{"compound": "tetragonal Co6TaTi", "space_group": "No. 123", "system": "uniaxial [100] strain of -1.5%", "method": "GGA-PBEsol", "atomic volume [Å³/atom]": 11.3}
{"compound": "tetragonal AlLa2O6Sc", "space_group": "No. 123", "method": "GGA-PBEsol", "atomic volume [Å³/atom]": 11.9}
{"compound": "Sn5Si3", "space_group": "Cm", "method": "optB88-vdW", "atomic volume [Å³/atom]": 30.3}
{"compound": "orthorhombic AlGaNi8Y2", "space_group": "No. 65", "system": "+0.5% (010) biaxial strain", "method": "PET-OMat-S (machine-learned potential)", "atomic volume [Å³/atom]": 14.2}
{"compound": "GeTiO3", "space_group": "P4mm", "method": "PET-OMAD-S (machine-learned potential)", "atomic volume [Å³/atom]": 12.5}
{"compound": "trigonal AsGa2P", "space_group": "No. 156", "system": "external pressure of 3 GPa", "method": "r²SCAN", "atomic volume [Å³/atom]": 21.0}
{"compound": "GeSiCSn", "space_group": "P3m1", "method": "MACE-MPA-0 (machine-learned potential)", "atomic volume [Å³/atom]": 18.8}
{"compound": "orthorhombic CNNbW", "space_group": "No. 51", "method": "GGA-PBEsol", "atomic volume [Å³/atom]": 10.3}